gas-phase dissociative ionization e⁻ + NEtMe → CH3CH2NCH2⁺ + H + 2 e⁻, parent molecule: ethylmethylaminyl radical by PBE0-D3(BJ)//ωB97X-D3(BJ) (remark: not checked against measurements) → thermodynamic threshold energy at 0 K 10.24 eV
gas-phase dissociative ionization e⁻ + BMe2Br → BMeBr + CH3⁺ + 2 e⁻ by B2GP-PLYP-D3(BJ)//ωB97X-D3(BJ) (remark: not checked against measurements) → thermodynamic threshold energy at 0 K 14.16 eV
Cl⁻ + AlCl(NCO)⁺ ion-pair channel of gas-phase AlCl2(NCO) under electron impact by B2GP-PLYP-D3(BJ)//ωB97X-D3(BJ) (remark: not checked against measurements) → thermodynamic threshold energy at 0 K 9.14 eV
F⁺ fragment ion production via e⁻ + CF3CO → CF2CO + F⁺ + 2e⁻ in the gas phase, parent molecule: trifluoroacetyl radical by B2GP-PLYP-D3(BJ)//ωB97X-D3(BJ) (remark: not checked against measurements) → thermodynamic threshold energy at 0 K 21.17 eV
SiH2(NiPr2)⁺ + SiH3 + 2e⁻ channel in electron ionization of gas-phase Si2H5(NiPr2), parent molecule: (diisopropylamino)disilane by CCSD(T)//ωB97X-D3(BJ) (remark: not checked against measurements) → thermodynamic threshold energy at 0 K 9.09 eV
dissociative electron attachment to gas-phase SeO2Cl2 yielding O⁻ and SeOCl2 by ωB97M-V//ωB97X-D3(BJ) (remark: not checked against measurements) → thermodynamic threshold energy at 0 K 0.66 eV
F⁺ fragment ion production via e⁻ + WF2Cl → WFCl + F⁺ + 2e⁻ in the gas phase by B2GP-PLYP-D3(BJ)//ωB97X-D3(BJ) (remark: not checked against measurements; a ground state's spin is unsure) → thermodynamic threshold energy at 0 K 22.83 eV
gas-phase dissociative electron attachment e⁻ + FeMe → Fe + CH3⁻ by PBE0-D3(BJ)//ωB97X-D3(BJ) (remark: not checked against measurements) → thermodynamic threshold energy at 0 K 2.00 eV
gas-phase dissociative ionization e⁻ + AlCp → Al⁺ + Cp + 2 e⁻ by CCSD(T)//ωB97X-D3(BJ) (remark: not checked against measurements) → thermodynamic threshold energy at 0 K 9.98 eV
gas-phase ion-pair formation e⁻ + AcOtBu → (CH3)3COCO⁺ (as loosely held pieces) + CH3⁻ + e⁻, parent molecule: tert-butyl acetate by PBE0-D3(BJ)//ωB97X-D3(BJ) (remark: not checked against measurements) → thermodynamic threshold energy at 0 K 9.61 eV
the gas-phase ion-pair formation e⁻ + Al(O2CH)3 → Al(O2CH)2⁺ + O2CH⁻ + e⁻ by B2GP-PLYP-D3(BJ)//ωB97X-D3(BJ) (remark: not checked against measurements) → thermodynamic threshold energy at 0 K 8.58 eV
gas-phase dissociative electron attachment e⁻ + BH(NEt2) → BH + NEt2⁻ by PBE0-D3(BJ)//ωB97X-D3(BJ) (remark: not checked against measurements) → thermodynamic threshold energy at 0 K 4.26 eV
dissociative electron attachment to gas-phase WH2F4 yielding WHF4⁻ + H by CCSD(T)//ωB97X-D3(BJ) (remark: not checked against measurements) → thermodynamic threshold energy at 0 K -0.31 eV
the gas-phase dissociative ionization e⁻ + TiCl2(NMe2) → TiCl(NMe2)⁺ + Cl + 2 e⁻ by ωB97M-V//ωB97X-D3(BJ) (remark: not checked against measurements) → thermodynamic threshold energy at 0 K 11.56 eV
gas-phase dissociative ionization e⁻ + PhOMe → OPh + CH3⁺ + 2 e⁻, parent molecule: anisole by r²SCAN-D4//ωB97X-D3(BJ) → thermodynamic threshold energy at 0 K 12.56 eV
gas-phase dissociative ionization e⁻ + GeMe3(StBu) → GeMe2(StBu)⁺ + CH3 + 2 e⁻ by PBE0-D3(BJ)//ωB97X-D3(BJ) (remark: not checked against measurements) → thermodynamic threshold energy at 0 K 9.16 eV